Calculated properties

When Ta2Re4W intermetallic (C2/m) is calculated with PET-OMAD-S (machine-learned potential), the Hill-averaged shear modulus GH is 108.0 GPa, the E_VRH is 289.3 GPa, the highest zone-center phonon frequency of the computed cell is 201.8 cm⁻¹, the energy relative to the composition-weighted average of Ta2W5 and Ta2Re5 in their C2/m forms is -37.89 meV/atom, the νH is 0.339 and the longitudinal wave velocity of the polycrystalline aggregate is 4.744 km/s.
When a (1 0 0) slab of sodium mercury tin selenide (Na2HgSnSe4) (I-4) (13.5 Å slab) is calculated with HSE06, the conduction band minimum below the vacuum level is 3.92 eV.
When CdZnSi2As4 (I-4) is calculated with vdW-DF3-opt2, the ΔHf is -0.11 eV atom⁻¹.
When Ba2RhIr3Sn4 intermetallic (P-4m2) is calculated with r²SCAN, the a-axis length is 4.630 Å and the unit-cell edge length c is 10.88 Å.
When the (10-10) surface of Hf6GaSb2 (P-62m) (6.5 Å film) is calculated with PBEsol, the work function Φ is 4.00 eV.
When Ni12In2AlGa intermetallic (I4/mmm) is calculated with PBEsol, the ρ is 9.126 g/cm3, the average nearest-neighbour interatomic distance is 2.493 Å, the a-axis length is 5.121 Å, the unit-cell edge length c is 14.30 Å, the mean separation ⟨d⟩ between gallium and its 12 closest neighbors is 2.500 Å and the mean separation ⟨d⟩ between aluminum and its 12 closest neighbors is 2.500 Å.
We ran LDA on Ga5As3Se3 (Pmm2) and found that its calculated widest band gap in the vicinity of the Fermi level is 0.284 eV and its calculated energy separation between the highest filled and lowest empty states is 0.284 eV. As measured, Ga2.5As1.5Se1.5 (alloy, sphalerite, F-43m) has a band gap of 1.6 eV (conductivity and Hall vs temperature).
We ran PBEsol on a neutral Pt-on-Sc antisite defect (PtSc) (11-fold site) in scandium platinum telluride (Sc6PtTe2) (P31m) (calculated in a cell of 27 atoms) and found that its average DOS within approximately ±0.4 eV of the Fermi level is 0.986 states/eV per atom.
When lanthanum manganese indium sulfide (La3MnInS7) (P6_3) is calculated with r2SCAN+rVV10 (remark: not the ground state), the electron band mass is 1.68 m_0.
When Ag3Cu2Al intermetallic (P3m1) is calculated with GAM, the average DOS within approximately ±0.4 eV of the Fermi level is 0.279 states/eV per atom.
When a (010) film of KCNS (about 13 Å thick, with Te for the outermost S) is calculated with PBEsol, the average nearest-neighbour interatomic distance is 1.733 Å, the geometric thickness (center to center of the outermost atoms) is 12.96 Å and the substituent–host NN distance in the slab is 2.002 Å.
We ran PET-MAD-S 1.6 (machine-learned potential) on Au3CuGa2 intermetallic (Pmmn) (remark: without LO-TO splitting) and found that its ω_max(Γ) is 198 cm⁻¹.
We ran r²SCAN on Hf incorporated on the Sc sublattice (HfSc) in cesium scandium chloride (Cs2ScCl5) (P4/mmm) (substitution level 1/4) and found that its net spin magnetic moment per cell is 0.999 Bohr magnetons and its largest on-site spin moment is 0.369 Bohr magnetons.
When hafnium zirconium oxide (Hf3ZrO8) (Pm) is calculated with HSE06, the calculated bandgap is 4.57 eV.
We ran SevenNet-0 (machine-learned potential) on rubidium nickel antimonide (Rb2NiSb2) (Cmcm) and found that its bulk elastic modulus is 21 GPa.
When a (1 0 0) slab of nickel germanide (Ni5Ge) (C2/m) (11.0 Å slab) is calculated with PBEsol, the net magnetic moment μ is 0.20 Bohr magnetons per atom.
When MgScNi intermetallic (P-62m) is calculated with LDA (remark: doubtful: it includes the strain energy of another functional's geometry), the ΔHf is -0.26 eV atom⁻¹.
We ran HSE06 on barium lanthanum nickel arsenide (BaLaNi2As2) (P-3m1) and found that its average DOS within approximately ±0.4 eV of the Fermi level is 0.307 states/eV per atom.
We ran LDA on a (0 0 1) slab of sodium rhenium fluoride (NaReF6) (Fm-3m) (12.6 Å slab) and found that its average DOS within approximately ±0.2 eV of the Fermi level is 1.178 states/eV per atom, its spin polarisation of the electronic states near the Fermi level is 46.65 % and its largest on-site spin moment is 1.421 Bohr magnetons.
We ran TM on Pt incorporated on the Si sublattice (PtSi) in wadsleyite (Mg2SiO4) (substitution level 1/8) (remark: doubtful: it includes the strain energy of another functional's geometry) and found that its energy of substitution is 10.56 eV.
We ran PET-MAD-S 1.6+D3(BJ) (machine-learned potential) on Mo4S5Se2Te (Pm) and found that its bulk elastic modulus is 42 GPa.
We ran r²SCAN on Cu incorporated on the Ru sublattice (CuRu) in Sc4Ru2PdGa intermetallic (R-3m) (substitution level 1/8) and found that its a-axis length is 4.592 Å, its unit-cell edge length c is 22.63 Å, its average distance from the dopant site to its 8 nearest neighbors is 2.835 Å and its change in average atomic volume is 0.420 %.
We ran HSE06 on UMnO4 (Imma) and found that its calculated energy separation between the highest filled and lowest empty states is 1.078 eV and its largest on-site spin moment is 4.447 Bohr magnetons.
When B incorporated on the Se sublattice (BSe) (site 1 of 2) in Sc8As3PSe4 (R-3m) (substitution level 1/8) is calculated with LDA, the average DOS within approximately ±0.4 eV of the Fermi level is 0.325 states/eV per atom.